Calculations on the reaction CH3CH2CH2* → CH3CHCH2* + H* on Rh(100) with optB88-vdW//rev-vdW-DF2 (remark: the same calculation in rev-vdW-DF2 missed its lab check) yield an activation energy from the adsorbed reactant of 0.31 eV.
With optB88-vdW//rev-vdW-DF2, we obtain for the surface reaction H₂(ad) → 2 H(ad) on Ir(111) with coadsorbed cyclopentadienyl at 2.5 nm⁻² (slab cell with a surface area of 1.61 nm²) (remark: the same calculation in rev-vdW-DF2 missed its lab check on clean surfaces' barriers; the saddle is mainly another motion than the bond's breaking) an activation energy from the adsorbed reactant of 0.25 eV, an ETS − E(separately adsorbed products) of 0.98 eV and an Ea,app (from the gas-phase reactant) of 0.11 eV.
Calculations on Ni(PF₃)₃* → Ni(PF₃)₂* + PF₃* on Al-terminated NiAl(100) with RPBE//rev-vdW-DF2 (remark: only an estimate, as no saddle converged) yield an activation energy from the adsorbed reactant of 0.73 eV.
With optB88-vdW//rev-vdW-DF2, we obtain for the reaction N2H4* → NH2NH* + H* on Ru(10-15) precovered with 1.8 (EtCp) per nm² (1.69 nm² cell) (remark: the same calculation in rev-vdW-DF2 missed its lab check on clean surfaces' barriers) an activation energy from the adsorbed reactant of 0.68 eV and an ETS − E(separately adsorbed products) of 1.49 eV.